Simulation summary

According to HISS, an O-vacancy defect with NH added, near the a-HfO2/a-SiO2 heterointerface (1.2 Å into the amorphous HfO2 from interface 1) (remark: one site in one model; the passivant doesn't stay bonded at the defect; includes a wider rearrangement of the stack; an unsure charge correction; its depth differs with its charge; the same calculation in HSE06 missed its lab check) has a transition level above valence band of amorphous HfO2 (+6/+5) of 2.00 eV and a transition level above valence band of amorphous HfO2 (+5/0) of 2.53 eV.
According to HISS, interstitial oxygen near the interface between amorphous HfO2 and the underlying amorphous Al2O3 (4.4 Å into the amorphous HfO2 from interface 2, bonded to 1 Hf + 2 O at charge +2, bonded to 3 Hf at charge -2) (remark: one site in one model; a metastable level in HSE06; not converged with the cell's size; the same calculation in HSE06 missed its lab check) has a transition level above valence band of amorphous HfO2 (0/-1) of 2.42 eV and a transition level above valence band of amorphous HfO2 (-1/-2) of 1.07 eV.